Compound  System  Theory  Remark  Result
hydroxylated monoclinic HfO2(-111), with 2.3 terminal OH and 2.3 bridging OH per nm²  surface Hf atom (bonded to 6 O, and to Ru of the adsorbate; 1.9 Å below the adsorbate-free surface's top heavy atom) beside the adsorbed product of the step O-H* + RuCp2 → O-Ru(C5H5)* + CpH, coverage 0.76 per nm²  PBEsol ΔSCF on r²SCAN+rVV10 geometries  its lab check passed, but had no case like this; the product may have lower forms; less sure for a transition metal in a compound  Hf 4f7/2 relative binding energy (substrate line set to zero) -0.30 eV
β-Si₃N₄(0001) slab terminated by 6.0 NH₂ and 6.0 NH per square nanometer of surface  Hf atom (in C2H11AlHfN3; bonded to 3 N, and to 4 N of the surface) of the adsorbed product of the step Hf-N-H* + AlMe3 → Hf-N-AlMe2* + CH4 (earlier: HfCl4 binds at N-H and loses Cl as HCl, then NH3 replaces the grafted group's Cl with NH2, releasing HCl (three times)), 0.67 nm⁻² coverage  r²SCAN ΔSCF on r²SCAN+rVV10 geometries  not checked against measurements; the product may have lower forms; less sure for a transition metal in a compound  Hf 4f7/2 XPS peak shift in binding energy, referenced to Hf with 4 bonded Cl neighbours in HfCl₄ vapour -5.15 eV; initial-state term of ΔE_B(Hf 4f7/2) relative to Hf attached to 4 Cl in HfCl₄ gas -3.93 eV; final-state relaxation contribution to the Hf 4f7/2 chemical shift from hafnium bonded to 4 chlorine atoms in the free HfCl₄ molecule -1.22 eV
dehydrated amorphous SiO₂ with strained, exposed Si sites and 1.4 free OH/nm²  Hf atom (bonded to 4 Br, and to O of the surface) of intact adsorbed HfBr4, 0.69 nm⁻² coverage  PBEsol ΔSCF on r²SCAN+rVV10 geometries  not checked against measurements; one small patch, and a learned potential made the glass; the surface is metastable, as it has a lower form; at best metastable, as a reacted form is lower; less sure for a transition metal in a compound  Hf 4f7/2 XPS peak shift in binding energy, referenced to Hf with 4 bonded Br neighbours in HfBr₄ vapour -0.72 eV